B on the Si site of a Si dangling bond with back bonds to two C and one N, near the interface of nitrided SiO2 on (11-20) 4H-SiC, 0.7 Å into the 4H-SiC from interface 2 / HSE06 hybrid DFT (remark: one site in one model; one charge is only metastable; this method missed its lab check) / thermodynamic charge-state transition energy (+1/0) measured from the valence band top of 4H-SiC: -0.85 eV / thermodynamic charge-state transition energy (0/-1) measured from the valence band top of 4H-SiC: 3.38 eV / thermodynamic charge-state transition energy (-1/-2) measured from the valence band top of 4H-SiC: 3.83 eV